First-principles data

Q: What does HSE06 give for Sc6CuP2 (scandium copper phosphide) [#189]?
A: The density of states within about 0.2 eV of the Fermi level is 0.439 states/eV per atom, the spin polarisation near the Fermi level is 55.84 %, the shear modulus (Hill average) is 54.05 GPa, the Young's modulus (Hill average) is 134.5 GPa, the elastic constant C11 is 165.8 GPa and the elastic constant C12 is 54.57 GPa.

Task: estimate the r2SCAN result for Au2InAg2Sb [P-4m2].
Answer: density of states within about 0.2 eV of the Fermi level 0.314 states/eV per atom, Drude plasma energy (mean over directions) 5.576 eV, Drude plasma energy (in the basal plane) 5.804 eV, Drude plasma energy (along c) 5.090 eV, resistivity times mean free path, ρλ (mean over directions) 15.79 10⁻¹⁶ Ω m² and resistivity times mean free path, ρλ (in the basal plane) 14.47 10⁻¹⁶ Ω m²